First-principles data

Q: What does r2SCAN meta-GGA give for triclinic Bi1 Br3 Cl3 Li2 Rb1 (P1, no. 1)?
A: The mean Br–neighbor distance (3 nearest neighbors) is 2.836 Å.